We ran DFT-LDA on In at the Si position (In_Si) (site 3 of 3) in Sn2Si3CGe4 (Imm2, orthorhombic) (on 1 of 9 sublattice sites) (remark: doubtful: it includes the strain energy of another functional's geometry) and found that its substitution energy is 0.52 eV.

We ran r²SCAN on B substituting for C in SnSi3C4 (P-43m) (1 in 16) and found that its substitution energy is 1.61 eV.